DFT results

compound & system & functional & remark & result \\
\hline
dissociation of adsorbed CHNH2 into adsorbed CNH2 and H on Ru(10-11) & - & rev-vdW-DF2 & - & length of the breaking C-H bond in the transition state 1.49 angstrom; modulus of the imaginary harmonic frequency of the transition structure on a rigid slab 763 cm-1; Q_ads^TS (Bader, net) -0.33 e; ZPE difference between transition state and initial state -0.15 eV \\
bond scission of adsorbed SiHCH3 that gives CH3* and SiH* on the Si-terminated (10-12) surface of TaSi2 & - & rev-vdW-DF2 & - & length of the breaking C-Si bond in the transition state 2.44 angstrom; modulus of the imaginary harmonic frequency of the transition structure on a rigid slab 148 cm-1; Q_ads^TS (Bader, net) -0.38 e; ZPE difference between transition state and initial state -0.03 eV \\
C2H4 adsorbed on Rh(211) & periodic surface cell of 1.07 square nanometres & rev-vdW-DF2 & a forced packing, past saturation & work function for an areal density of 7.5 adsorbates per nm² 4.21 eV; adsorbate Bader charge, averaged over the adlayer, at 7.5 adsorbates/nm² -0.18 e \\
gaseous AsH2(SMe) & name: (methanethiolato)arsine & ωB97M-V//ωB97X-D3(BJ) & - & S(3p) character of the hole left by vertical ionisation 87 %; H(1s) character of the hole left by vertical ionisation 11 %; RMS radius of the orbital vacated by vertical ionization 1.5 angstrom \\
gas-phase reaction e + CoHF → CoH + F⁺ + 2e & - & r²SCAN-D4//ωB97X-D3(BJ) & not checked against measurements & 0 K thermochemical threshold energy 22.46 eV \\
gaseous W(C10H9)(allyl)(CO)2 (C10H9 has SMILES Cc1cc2cccc[c-]2c1) & from the crystal with space group P21/c, 4 formula units per primitive cell, hypothetical packing copied from the Mo analogue & rev-vdW-DF2 & - & electric dipole moment 5.10 D; mean distance between bonded tungsten and carbon atoms 2.266 angstrom \\
the reaction CH3I* → CH3* + I* on Al/Ir-terminated IrAl(110) & - & rev-vdW-DF2 & not checked against measurements & reaction energy with each species adsorbed separately -1.13 eV \\
Mn + Cd system (two neutral atoms in free space) & lowest electronic state obtained, classical binary collision, repulsive part of the potential only, manganese on cadmium at rest, incident energy in the lab frame & scalar-relativistic r²SCAN & not checked against measurements & nuclear contribution to the stopping cross section at 149 eV 285 eV Å²; nuclear contribution to the stopping cross section at 447 eV 513 eV Å²; nuclear contribution to the stopping cross section at 1489 eV 924 eV Å²; nuclear contribution to the stopping cross section at 4466 eV 1480 eV Å² \\
amorphous In-Ga-Zn oxide (In:Ga:Zn = 2:2:1) & O atom (bonded to 2 In and 1 Zn; 3.58 Å from the defect) at interstitial H (charge -1; as a hydroxyl; nearest metals Ga at 2.3 Å, Ga at 2.8 Å, In at 2.9 Å, Zn at 2.9 Å and In at 3.3 Å) & HSE06 on r²SCAN geometries & such values missed their lab check; a learned potential made the glass; metals trap two of the electrons, and in HSE06 such forms are almost never as stable as charge +1; includes a lasting rearrangement of the glass & ¹⁷O QCC (C_Q) 6.07 MHz \\
shorted capacitor of wurtzite Al0.67Sc0.33N (0001) on Pt(111) and under Al(111) & 8 cation planes thick, ordered alloy with zigzag chains of the rarer cation, fcc Pt and fcc Al strained to fit the film, abrupt single-domain model, polarized toward the top interface, at the interface that the polarization points away from & r²SCAN+rVV10 & not checked against measurements & N_contacts/A for Al(film)–Pt(electrode) 21.7 per nm²; min. contact length (film Al to electrode Pt) 3.00 angstrom; average contact length d_avg from aluminum in the film to platinum in the electrode 3.04 angstrom \\
Si0.5Ge0.5(100), with OH on each dimer's Si and H on its Ge, on alternate sides of the row & band of the bend of GeH bonded to Ge and two Si (4 modes per cell), slab model with a cell area of 1.2 nm² & rev-vdW-DF2 & not checked against measurements; one random arrangement of the alloy & infrared intensity per cell for polarization perpendicular to the surface 2.7 km/mol \\
m-HfO2(010) with TiN(001) top and bottom electrodes and 7.5 additional O atoms per nm² & O atom (bonded to 3 Hf at 2.04 to 2.11 Å; 2.5 Å from the defect's centre; 4.0 Å into the monoclinic HfO2(010) from the electrode's outer plane) at F on O's site (1.6 Å into the monoclinic HfO2(010) from the electrode's outer plane) in a stack & PBEsol ΔSCF on r²SCAN geometries & atoms' shifts narrowly missed their lab check; one small model of the interface & O 1s chemical shift relative to the same atom in the absence of the defect 0.19 eV; O 1s binding-energy shift excluding final-state screening, vs. the same atom with no defect 0.16 eV; final-state relaxation contribution to the O 1s BE shift vs. the same atom with no defect 0.03 eV \\
gas-phase reaction Sc(OtBu)3 + H2O → Sc(OH)(OtBu)2 + tBuOH & - & ωB97M(2)//PBE0-D3(BJ) & not checked against measurements; the saddle lies below the separated products; the reactants first form a complex; the barrier from the reactants' complex may be much higher & ΔH^‡ at 298 K for one step, referenced to isolated reactants -74.5 kJ/mol \\
homogeneous gas reaction in which Ni(CH2CHCH2)2 and Al(CH3)3 swap ligands to yield Ni(CH2CHCH2)(CH3) and Al(CH2CHCH2)(CH3)2 & - & ωB97X-D3(BJ) & - & r(Ni–C) for the bond formed in the first product 1.89 angstrom; Mayer bond index for the Ni-C bond formed in the first product 0.93; q_Ni (Hirshfeld, product 1) 0.18 e; Al–C internuclear separation for the new bond in the second-listed product 2.00 angstrom; Mayer bond order of the second product's new aluminum–carbon bond 1.48; Hirshfeld charge on Al in the second product 0.49 e \\
Si(100)-(2×1), with one Cl on each dimer atom & etch step (*Si)SiCl3 + *Si-Cl → *Si-*Si + SiCl4(g), where the two that stay were already bonded before the step (SiCl4 leaving, with a neighbour's Cl; once the site has reacted with 2 HCl), 1.18 nm² cell & transition-state theory on r²SCAN+rVV10 & this method missed its lab check on barriers; includes the strain of a crowded layer & log10 k for crossing the barrier at 25 °C (k in s⁻¹) -11.9; log10 k for crossing the barrier at 250 °C (k in s⁻¹) -1.0; log10 k for crossing the barrier at 600 °C (k in s⁻¹) 4.8 \\
loss of one Cl atom from adsorbed NbCl4 to the surface, forming NbCl3* and Cl*, on Si-terminated NbSi2(10-12) & - & rev-vdW-DF2 & the saddle is mainly another motion than the bond's breaking & length of the breaking Nb-Cl bond in the transition state 3.67 angstrom; modulus of the imaginary harmonic frequency of the transition structure on a rigid slab 62 cm-1; Q_ads^TS (Bader, net) -1.22 e; ZPE difference between transition state and initial state -0.01 eV \\